DFT results

With GGA-PBE, we obtain for a (11-20)-oriented L11 PtCu surface (space group R-3m, #166) (9.5 Å thick layer) (remark: doubtful: it includes the strain energy of another functional's geometry) an E_surf of 1.8 J/m².